First-principles data

DFT-r2SCAN predicts that Ga1 Pt4 Si1 in P4/mmm, no. 123 has an imaginary part of the interband dielectric function at 0.5 eV of 18, an imaginary part of the interband dielectric function at 0.75 eV of 25, an imaginary part of the interband dielectric function at 1 eV of 34, an imaginary part of the interband dielectric function at 1.25 eV of 32, an imaginary part of the interband dielectric function at 1.5 eV of 29 and an imaginary part of the interband dielectric function at 2 eV of 23.